Computed values

At the SevenNet-l3i5 (machine-learned potential) level, the neutral V_Si defect (site 3 of 14) in GeSi₁₄C (P3m1, trigonal) (48-atom supercell, referenced to the pure elements) (remark: doubtful) shows a formation energy of 2.0 eV.
According to GGA-PBE, the neutral V_Sn defect in HfSnO₄ (Cmmm, orthorhombic) (+3% equibiaxial strain parallel to (001) ({001} of the underlying tetragonal lattice), 24-atom simulation cell, pure elements as reservoirs) (remark: doubtful: it includes the strain energy of another functional's geometry) has a formation energy of 10.8 eV.
At the PET-OMAD-S (machine-learned potential) level, a neutral Ta-on-Nb antisite in TaNbC (P3m1) (27-atom cell, from the pure elements) shows a formation energy of -0.2 eV.
At the DFT-LDA level, a neutral O vacancy (next to 1 Sn and 2 V) in VSnO4 (Cmmm) (24-atom cell, from the pure elements) (remark: doubtful: it includes the strain energy of another functional's geometry) shows a formation energy of 4.6 eV.
At the SevenNet-0+D3(BJ) (machine-learned potential) level, the neutral V_K defect in perovskite KMgF₃ (40-atom supercell, referenced to the pure elements) shows a formation energy of 5.8 eV.
According to PBE+D3, a neutral F interstitial in InGaAlSb3 (P3m1) (24-atom cell, from the pure elements) (remark: doubtful: it includes the strain energy of another functional's geometry) has a formation energy of -2.6 eV.
According to DFT-LDA, the neutral V_Mo defect (next to 6 Te) in MoSeTe (P6̄m2, hexagonal) (24-atom supercell, referenced to the pure elements) (remark: doubtful: it includes the strain energy of another functional's geometry) has a formation energy of 3.1 eV.
At the GGA-PBEsol level, a neutral Al vacancy in AlGaN2 (P-4m2) (32-atom cell, from the pure elements) (remark: doubtful: the cell, or its vacuum, may be too small for this result) shows a formation energy of 8.5 eV.
According to PBE+D3(BJ), a neutral Se vacancy (site 2 of 3) in W4S5Se3 (P3m1) (36-atom cell, from the pure elements) has a formation energy of 2.8 eV.
At the PET-OMat-S (machine-learned potential) level, the neutral Teᵢ defect in ordered W₀.₅Mo₀.₅Te₂ (P6̄m2, hexagonal) (24-atom supercell, referenced to the pure elements) (remark: doubtful: it includes the strain energy of another functional's geometry) shows a formation energy of 5.1 eV.
According to GGA-PBE, the neutral V_O defect (site 3 of 3) in BaSrNb₂O₆ (P4/mmm, tetragonal) (30-atom supercell, referenced to the pure elements) has a formation energy of 6.2 eV.
According to DFT-LDA, the neutral Sb_As defect in InGaAsSb (Pmm2, orthorhombic) (32-atom supercell, referenced to the pure elements) (remark: doubtful: it includes the strain energy of another functional's geometry) has a formation energy of 0.1 eV.